Calculated properties

crystal  symmetry  system  method  remark  result  observed
cubic intermetallic MnFe$_5$  F-43m, #216  at 5 gigapascals  r2SCAN+rVV10  -  N(E) within ~0.2 eV of E$_F$ 0.388 states/eV per atom; spin polarization near the Fermi level 52.52 %; maximum local spin moment 3.559 μ_B  -
hexagonal CuYGe (copper yttrium germanide)  P6$_3$mc, #186  -  PBEsol  -  lowest q = 0 optical phonon frequency ν$_{opt}$ (minus sign if imaginary) 89.10 cm^-1  -
trigonal Hg$_3$Cd$_3$S$_4$Te$_2$  P3m1, #156  -  PBEsol  -  polycrystalline shear modulus in the Voigt-Reuss-Hill approximation 14.53 GPa; polycrystalline Young's modulus (Hill) 39.86 GPa; stiffness matrix element C11 72.13 GPa; stiffness matrix element C12 44.61 GPa; stiffness matrix element C13 36.78 GPa; stiffness matrix element C33 84.46 GPa  -
cuprite (cuprous oxide)  -  uniaxially strained by +0.75% along [111]  N12  -  calculated energy band gap 0.60 eV  unstrained Cu2O (Pn-3m): band gap 2.17 eV (300 K, direct)
rhombohedral CaSrNCl  R3m, #160  -  PBEsol  -  B$_0$ 58 GPa  -
rhombohedral Ti$_2$GaO (titanium gallium oxide)  R3m, #160  -  HSE06  -  E$_f$ -1.51 eV/atom  -
AgRhF4  Cmmm  -  rVV10  -  lowest q = 0 optical phonon frequency ν$_{opt}$ (minus sign if imaginary) -38.79 cm^-1  -
Ba2SrTl2AsP3  Cm  on the lattice of Ba2SrIn2AsP3  HSE06  -  calculated energy band gap 0.45 eV  -
rhombohedral CaB$_2$HfO$_6$  R-3c, #167  -3.6% biaxial strain parallel to (0001)  r²SCAN  -  mean atomic volume 10.9 Å³/atom  -
orthorhombic TlRb$_2$AsO$_4$  Imm2, #44  -  LDA  doubtful  hole effective mass (harmonic mean over directions) 0.954 mₑ  -
cubic intermetallic MnFeSn$_2$  Fm-3m, #225  -  HSE06  -  N(E) within ~0.2 eV of E$_F$ 0.415 states/eV per atom; spin polarization near the Fermi level -23.50 %; maximum local spin moment 4.458 μ_B  -
orthorhombic intermetallic TiNbMo$_3$Al  Amm2, #38  -  LDA  -  calculated energy band gap 0.00 eV  -